{"formula": "WRu intermetallic", "sg": "P6̄m2, hexagonal", "xc": "MACE-MPA-0 (machine-learned potential)", "lowest optical phonon at the zone centre (negative if imaginary) [cm⁻¹]": 77.13}
{"formula": "potassium molybdenum oxide KMoO₄", "sg": "I4₁/a, tetragonal", "xc": "DFT-r2SCAN", "remark": "doubtful", "density of states within about 0.4 eV of the Fermi level [states/eV per atom]": 0.803}